Computed values

r2SCAN gives wurtzite Al0.75Sc0.25N with P on 2.08% of the anion sites (stress-free, one quasi-random Al36Sc12PN47 cell) a static permittivity perpendicular to c (at fixed strain) of 9.26 and a static permittivity along c (at fixed strain) of 12.43.

HSE06 predicts that Cd-doped wurtzite ZnO with Cd on 41.7% of cation sites (stress-free, Zn₂₈Cd₂₀O₄₈ SQS supercell, one configuration) (remark: not checked against measurements) has a static permittivity perpendicular to c (at fixed strain) of 8.99 and a static permittivity along c (at fixed strain) of 9.97.

LDA gives wurtzite GaN with Ca on 16.7% of the cation sites and Si on 16.7% of the cation sites (stress-free, one quasi-random Ga32Ca8Si8N48 cell) (remark: not checked against measurements) a static permittivity perpendicular to c (at fixed strain) of 10.90 and a static permittivity along c (at fixed strain) of 12.01.

r2SCAN+rVV10 gives La-doped wurtzite AlN with La on 16.7% of cation sites ((0001) film, equibiaxial strain -1%, one SQS realization, cell contents Al₄₀La₈N₄₈) (remark: not checked against measurements) a static permittivity perpendicular to c (at fixed strain) of 11.06 and a static permittivity along c (at fixed strain) of 13.02.

LDA predicts that B-doped wurtzite GaN with B on 4.17% of cation sites ((0001) film, equibiaxial strain +3%, one SQS realization, cell contents Ga₄₆B₂N₄₈) (remark: not checked against measurements) has a static permittivity perpendicular to c (at fixed strain) of 10.90 and a static permittivity along c (at fixed strain) of 11.13.

r2SCAN gives wz-AlN:Mg,Ti with 4.17% Mg and 4.17% Ti as percentages of all cation sites (stress-free, Al₄₄Mg₂Ti₂N₄₈ SQS supercell, one configuration) a static permittivity perpendicular to c (at fixed strain) of 8.13 and a static permittivity along c (at fixed strain) of 9.81.

PBEsol gives wurtzite ZnO with Hf on 2.08% of the cation sites and compensating vacancies on 2.08% of the cation sites (stress-free, one quasi-random Zn46HfO48 cell) (remark: not checked against measurements; the gap is narrow, which makes responses unsure) a static permittivity perpendicular to c (at fixed strain) of 10.10 and a static permittivity along c (at fixed strain) of 11.45.

LDA gives wurtzite AlN with La on 33.3% of the cation sites ((0001) film at -3% biaxial strain, one quasi-random Al32La16N48 cell) (remark: not checked against measurements) a static permittivity perpendicular to c (at fixed strain) of 16.43 and a static permittivity along c (at fixed strain) of 18.63.

r2SCAN gives Y-doped wurtzite GaN with Y on 8.33% of cation sites ((0001) film, equibiaxial strain -2%, one SQS realization, cell contents Ga₄₄Y₄N₄₈) (remark: not checked against measurements) a static permittivity perpendicular to c (at fixed strain) of 9.72 and a static permittivity along c (at fixed strain) of 11.23.

r2SCAN gives wz-AlN:Ca,Ti with 8.33% Ca and 8.33% Ti as percentages of all cation sites ((0001) film, equibiaxial strain -3%, one SQS realization, cell contents Al₄₀Ca₄Ti₄N₄₈) (remark: not checked against measurements) a static permittivity perpendicular to c (at fixed strain) of 8.66 and a static permittivity along c (at fixed strain) of 10.85.

r2SCAN gives Lu-doped wurtzite AlN with Lu on 8.33% of cation sites ((0001) film, equibiaxial strain -1%, one SQS realization, cell contents Al₄₄Lu₄N₄₈) (remark: not checked against measurements) a static permittivity perpendicular to c (at fixed strain) of 8.06 and a static permittivity along c (at fixed strain) of 9.70.

PBEsol predicts that In-doped wurtzite Al₀.₈₃Sc₀.₁₇N with In on 4.17% of cation sites (stress-free, Al₃₈Sc₈In₂N₄₈ SQS supercell, one configuration) has a static permittivity perpendicular to c (at fixed strain) of 9.33 and a static permittivity along c (at fixed strain) of 11.62.

r2SCAN+rVV10 predicts that wz-AlN:Zn,Ge with 16.7% Zn and 16.7% Ge as percentages of all cation sites (stress-free, Al₃₂Zn₈Ge₈N₄₈ SQS supercell, one configuration) has a static permittivity perpendicular to c (at fixed strain) of 8.70 and a static permittivity along c (at fixed strain) of 9.82.

r2SCAN+rVV10 predicts that Er-doped wurtzite GaN with Er on 33.3% of cation sites (stress-free, Ga₃₂Er₁₆N₄₈ SQS supercell, one configuration) (remark: not checked against measurements) has a static permittivity perpendicular to c (at fixed strain) of 10.98 and a static permittivity along c (at fixed strain) of 13.89.

r2SCAN+rVV10 predicts that wurtzite AlN with B on 12.5% of the cation sites and La on 12.5% of the cation sites (stress-free, one quasi-random Al36B6La6N48 cell) has a static permittivity perpendicular to c (at fixed strain) of 12.54 and a static permittivity along c (at fixed strain) of 13.73.

HSE06 predicts that wurtzite AlN with B on 25% of the cation sites, with the dopants filling adjacent basal planes in turn (stress-free, Al36B12N48 cell) has a static permittivity perpendicular to c (at fixed strain) of 7.91 and a static permittivity along c (at fixed strain) of 8.88.

LDA predicts that Be,O-codoped wurtzite Al₀.₆₇Sc₀.₃₃N with 4.17% of the cation sites occupied by Be and 4.17% of the anion sites by O (stress-free, Al₃₀Sc₁₆Be₂N₄₆O₂ SQS supercell, one configuration) has a static permittivity perpendicular to c (at fixed strain) of 9.82 and a static permittivity along c (at fixed strain) of 14.25.

r2SCAN gives wurtzite AlN with O on 6.25% of the anion sites and compensating vacancies on 2.08% of the cation sites ((0001) film at +1% biaxial strain, Al47N45O3 cell) (remark: not checked against measurements) a static permittivity perpendicular to c (at fixed strain) of 7.73 and a static permittivity along c (at fixed strain) of 9.48.

r2SCAN+rVV10 gives cation-deficient wurtzite AlN with 2.08% of cation sites vacant to compensate Zr on 6.25% of cation sites ((0001) film, equibiaxial strain +1%, one SQS realization, cell contents Al₄₄Zr₃N₄₈) (remark: not checked against measurements) a static permittivity perpendicular to c (at fixed strain) of 8.51 and a static permittivity along c (at fixed strain) of 11.83.

HSE06 gives wurtzite AlN with Be on 6.25% of the cation sites and compensating vacancies on 2.08% of the N sites (stress-free, Al₄₅Be₃N₄₇ SQS supercell, one configuration) a static permittivity perpendicular to c (at fixed strain) of 7.91 and a static permittivity along c (at fixed strain) of 9.27.

r2SCAN+rVV10 gives AlN in the wurtzite structure with 12.5% Mg and 12.5% Zr cation substitution and sequential dopant filling of adjacent basal planes (variable-cell relaxation to zero stress, Al₃₆Mg₆Zr₆N₄₈ supercell) a static permittivity perpendicular to c (at fixed strain) of 9.19 and a static permittivity along c (at fixed strain) of 10.06.

PBEsol predicts that wz-GaN:Mg,Zr with 16.7% Mg and 16.7% Zr as percentages of all cation sites ((0001) film, equibiaxial strain -2%, one SQS realization, cell contents Ga₃₂Mg₈Zr₈N₄₈) (remark: not checked against measurements) has a static permittivity perpendicular to c (at fixed strain) of 11.06 and a static permittivity along c (at fixed strain) of 13.14.

r2SCAN predicts that wurtzite AlN with Mg on 25% of the cation sites and Zr on 25% of the cation sites, with the dopants filling adjacent basal planes in turn (stress-free, Al24Mg12Zr12N48 cell) has a static permittivity perpendicular to c (at fixed strain) of 10.23 and a static permittivity along c (at fixed strain) of 11.23.

r2SCAN+rVV10 gives wz-AlN:Zn,Zr with 8.33% Zn and 8.33% Zr as percentages of all cation sites ((0001) film, equibiaxial strain -3%, one SQS realization, cell contents Al₄₀Zn₄Zr₄N₄₈) (remark: not checked against measurements) a static permittivity perpendicular to c (at fixed strain) of 8.55 and a static permittivity along c (at fixed strain) of 10.85.

r2SCAN predicts that wurtzite AlN with Mg on 16.7% of the cation sites and Hf on 16.7% of the cation sites ((0001) film at -1% biaxial strain, one quasi-random Al32Mg8Hf8N48 cell) (remark: not checked against measurements) has a static permittivity perpendicular to c (at fixed strain) of 8.81 and a static permittivity along c (at fixed strain) of 11.38.

PBEsol gives Ga-doped wurtzite AlN with Ga on 50% of cation sites (stress-free, Al₂₄Ga₂₄N₄₈ SQS supercell, one configuration) a static permittivity perpendicular to c (at fixed strain) of 9.13 and a static permittivity along c (at fixed strain) of 10.34.

PBEsol predicts that Sc-doped wurtzite GaN with Sc on 33.3% of cation sites ((0001) film, equibiaxial strain -3%, one SQS realization, cell contents Ga₃₂Sc₁₆N₄₈) (remark: not checked against measurements) has a static permittivity perpendicular to c (at fixed strain) of 10.84 and a static permittivity along c (at fixed strain) of 12.35.

r2SCAN+rVV10 predicts that Y-doped wurtzite AlN with Y on 8.33% of cation sites (stress-free, Al₄₄Y₄N₄₈ SQS supercell, one configuration) has a static permittivity perpendicular to c (at fixed strain) of 8.45 and a static permittivity along c (at fixed strain) of 10.26.

LDA gives wz-AlN:Mg,Zr with 8.33% Mg and 8.33% Zr as percentages of all cation sites ((0001) film, equibiaxial strain +2%, one SQS realization, cell contents Al₄₀Mg₄Zr₄N₄₈) (remark: not checked against measurements) a static permittivity perpendicular to c (at fixed strain) of 9.26 and a static permittivity along c (at fixed strain) of 12.63.

PBEsol gives wurtzite GaN with Sc on 25% of the cation sites ((0001) film at +2% biaxial strain, one quasi-random Ga36Sc12N48 cell) (remark: not checked against measurements) a static permittivity perpendicular to c (at fixed strain) of 11.53 and a static permittivity along c (at fixed strain) of 14.52.

r2SCAN predicts that Dy-doped wurtzite AlN with Dy on 16.7% of cation sites (stress-free, Al₄₀Dy₈N₄₈ SQS supercell, one configuration) has a static permittivity perpendicular to c (at fixed strain) of 9.14 and a static permittivity along c (at fixed strain) of 11.25.

LDA predicts that wz-GaN:Ca,Ti with 25% Ca and 25% Ti as percentages of all cation sites (stress-free, Ga₂₄Ca₁₂Ti₁₂N₄₈ SQS supercell, one configuration) (remark: not checked against measurements) has a static permittivity perpendicular to c (at fixed strain) of 12.57 and a static permittivity along c (at fixed strain) of 14.80.